DFT results

At the hybrid DFT (HSE06) level, the neutral O_i defect in Ta10Ga6C [P-31m] (supercell size: 34 atoms, reference: pure elements) (remark: doubtful: it includes the strain energy of another functional's geometry) shows a formation enthalpy of -2.93 eV.